First-principles data

We ran r²SCAN-L on Ru$_4$AgPt$_3$Al$_8$ (I4/mmm) (remark: doubtful: it includes the strain energy of another functional's geometry) and found that its E$_f$ is -0.8 eV atom⁻¹.
When Y$_2$AsSb (P3m1) is calculated with DFT-PBEsol, the E$_f$ is -1.3 eV atom⁻¹.
We ran SevenNet-0 (machine-learned potential) on alamosite (PbSiO$_3$) and found that its E$_f$ is -2.2 eV atom⁻¹. In the lab, it shows a formation enthalpy of -1144.9 kJ/mol (alamosite, 298.15 K).
We ran PET-MAD-S 1.6 (machine-learned potential) on PdInF$_6$ (P2/c) and found that its E$_f$ is -2.1 eV atom⁻¹.